Simulation summary

According to PET-OMat-S (machine-learned potential), Hf4CdGaN2 in No. 187 has a bulk modulus B of 140 GPa. At the HSE06 level, MgAu2Ga in No. 225 shows a bulk modulus B of 95 GPa. According to rVV10, Rh5Co in No. 164 has a bulk modulus B of 231 GPa. According to r2SCAN, Al3Te2Se2 in C2/m has a bulk modulus B of 50 GPa. According to PET-OMAD-S (machine-learned potential), TlSbSeTe in No. 160 has a bulk modulus B of 31 GPa. At the HSE06 level, SrScS2 in No. 166 shows a bulk modulus B of 77 GPa. According to PBEsol, C3Si3N8 in No. 174 has a bulk modulus B of 273 GPa. At the MACE-MPA-0 (machine-learned potential) level, Zr6RuSe in No. 2 shows a bulk modulus B of 107 GPa. According to r2SCAN, Cs2InH5 in P4/mmm has a bulk modulus B of 17 GPa. At the MACE-MPA-0 (machine-learned potential) level, Ti5C4O in No. 166 shows a bulk modulus B of 243 GPa. At the PBEsol level, YSc2InN in No. 123 shows a bulk modulus B of 106 GPa. According to PET-OMat-S (machine-learned potential), TiMo8 in I4/mmm has a bulk modulus B of 233 GPa. According to PET-OMat-S (machine-learned potential), Hf5Cr2N3 in No. 166 has a bulk modulus B of 152 GPa. According to PET-OMat-S (machine-learned potential), NiPt6In in No. 123 has a bulk modulus B of 203 GPa. At the r2SCAN level, Li4WO5 in I4 shows a bulk modulus B of 77 GPa. According to PET-MAD-S 1.6 (machine-learned potential), V2CO in No. 194 has a bulk modulus B of 239 GPa. At the PET-OMat-S (machine-learned potential) level, Fe3Pd4Si in No. 139 (remark: not the ground state) shows a bulk modulus B of 140 GPa. At the r2SCAN level, SrPb2As2 in No. 164 shows a bulk modulus B of 39 GPa. At the PBEsol level, AgRuNi2C in No. 123 shows a bulk modulus B of 235 GPa. At the PET-MAD-S 1.6 (machine-learned potential) level, CsTlIn2ICl3 in No. 1 (P1 order with 45% unlike pairs) shows a bulk modulus B of 10 GPa. According to PBEsol, Lu3Co2Zn in No. 123 (on the lattice of Y3Co2Zn) has a bulk modulus B of 65 GPa. At the PBEsol level, InGa5PSb5 in No. 156 shows a bulk modulus B of 52 GPa. According to PET-OMat-S (machine-learned potential), Co3Ni2 in No. 164 has a bulk modulus B of 165 GPa. According to GFN1-xTB (tight binding), Ag8Ge in No. 139 has a bulk modulus B of 108 GPa. According to PET-OMat-S (machine-learned potential), Sc3In3Sb2Se4 in P-1 has a bulk modulus B of 41 GPa. At the HSE12+SOC level, CsBe2I5 in C2 shows a bulk modulus B of 8 GPa. At the PET-MAD-S 1.6 (machine-learned potential) level, In3AlSb2As2 in No. 156 shows a bulk modulus B of 51 GPa. According to PET-OMat-S (machine-learned potential), HfTiMoPd in No. 99 has a bulk modulus B of 153 GPa. At the PET-MAD-S 1.6+D3(BJ) (machine-learned potential) level, Bi3CuSiSe7 in P63 shows a bulk modulus B of 29 GPa. According to PBEsol, CaNiSi2 in No. 63 has a bulk modulus B of 103 GPa. According to MACE-MPA-0 (machine-learned potential), MnAl2TiO6 in No. 146 (remark: not the ground state) has a bulk modulus B of 191 GPa. According to r2SCAN, NbMnCoPt in No. 47 (remark: doubtful) has a bulk modulus B of 189 GPa.